First-principles data

(001)-oriented CrLa2O6 surface (No. 15), 8.0 Å film / PBEsol / electron affinity χ 3.02 eV
(110)-oriented Ga2GeMgO6 surface (No. 15), 12.9 Å film / r2SCAN+D3(BJ) / electron affinity χ 4.73 eV
Mg2Al2S3Te2 (P-3m1), sheet, 1 layer / sX-LDA / electron affinity χ 3.02 eV
(100)-oriented AcOPZn surface (No. 129), 10.2 Å film / HSE06 / electron affinity χ 2.41 eV